First-principles data

## GaPd2Sc (space group Cmcm)
DFT (LDA) results
theoretical energy gap: 0.0 eV

## germanium carbide (GeC) (space group R3m)
DFT-HSE06 results
theoretical energy gap: 2.7 eV